First-principles data

Calculations on BeZnO2 (I-42d) (biaxial ε∥ = +0.5%, (100) plane) with PET-OMAD-S+D3(BJ) (machine-learned potential) yield a strain energy Es of 0.294 meV per atom and a mean in-plane normal stress in the tension-positive convention of 1.055 GPa.
With GGA-PBEsol, we obtain for BaZnBiH (P3m1) an incompressibility of 42 GPa.
Calculations on cubic ZrAl3 (at a pressure of 3 GPa) with vdW-DF3-opt1 yield a lowest zone-centre optic mode frequency (negative when imaginary) of 216.4 1/cm.
With GGA-PBEsol, we obtain for ordered Mg0.75Hg0.25S0.5Se0.5 (R3m) (remark: doubtful) a low-frequency dielectric constant of 9.6.
With GGA-PBEsol, we obtain for KYS2 (R-3m) (remark: without LO-TO splitting) an ω_max(Γ) of 269 1/cm.
With GGA-PBEsol, we obtain for WPt5 (P-62m) (at 4.5 GPa) an electronic density of states near the Fermi level (within about 0.2 eV) of 1.063 states/eV per atom.
With r²SCAN, we obtain for ordered In0.25Ga0.5Al0.25As0.75P0.25 (Cm) (remark: doubtful) a one-third of the trace of the high-frequency dielectric tensor of 10.30 and an orientationally averaged refractive index in the long-wavelength limit of 3.209.
Calculations on Zr2GeC (R-3m) with vdW-DF3-opt1 yield a formation enthalpy of -0.87 eV/atom.